Simulation summary

TASK predicts that a Re_Y center in 2H-CuYO2 (P63/mmc, hexagonal) (1 in 8) has a total spin magnetic moment of the cell of 2 μB and a highest spin magnetic moment among all atomic sites of 1.959 μB. HSE06 hybrid DFT gives the (10-10) surface of AgCo (P-3m1, trigonal) (7.0 Å film) (remark: doubtful) a vacuum work function of 4.39 eV. PET-OMAD-S+D3(BJ) (machine-learned potential) predicts that Te4AsP3S2 (Cm) (remark: doubtful: it relaxed to a cell whose proportions differ from the given one's by over 8%) has a bulk modulus B0 of 47 GPa. r2SCAN meta-GGA gives Ta2Nb9 (C2/m) an average DOS within approximately ±0.4 eV of the Fermi level of 1.365 states/eV per atom. HSE12+SOC gives a Sb_Ti center in gamma-AlTi (P4/mmm, tetragonal) (1 in 16) an average DOS within approximately ±0.4 eV of the Fermi level of 0.460 states/eV per atom. r2SCAN meta-GGA gives a neutral Vac_Hf center (site 2 of 4) in Ti2Hf4CN5 (P1, triclinic) (24-atom cell) an average outward breathing displacement of the defect's nearest neighbours of 0.095 Å and a maximum host-atom displacement of 0.117 Å. DFT (PBEsol) predicts that Ti3MoCu2 (P4/mmm) has an average DOS within approximately ±0.4 eV of the Fermi level of 1.097 states/eV per atom, a single-crystal elastic constant C11 of 216.6 GPa, a single-crystal elastic constant C12 of 137.3 GPa, a single-crystal elastic constant C13 of 126.8 GPa, a single-crystal elastic constant C33 of 170.9 GPa and a single-crystal elastic constant C44 of 47.72 GPa. HSE06 hybrid DFT gives a Cd_Ag center in AgAu5Pd2 (Pbam, orthorhombic) (1 in 4) an average DOS within approximately ±0.4 eV of the Fermi level of 0.231 states/eV per atom. DFT (PBEsol) predicts that the (0001) surface of La2Pt6Zn (P-3m1) (18.2 Å film) has an average DOS within approximately ±0.2 eV of the Fermi level of 0.312 states/eV per atom. PBEsol+DMFT predicts that AgCu3Br2Cl6 (Cm, monoclinic) has a highest long-lived on-site d-electron moment in the paramagnetic (PM) phase of 0.106 μB, a maximum equal-time d-shell moment of 0.521 μB and a mass enhancement factor of 1.055. r2SCAN meta-GGA predicts that an In_Ti center (site 3 of 3) in Ti3Li2O7 (P21/m, monoclinic) (1 in 12) has a total spin magnetic moment of the cell of 1 μB and a highest spin magnetic moment among all atomic sites of 0.697 μB. HSE06 hybrid DFT predicts that Ba2ScP2 (C2/c) has an average DOS within approximately ±0.4 eV of the Fermi level of 0.531 states/eV per atom.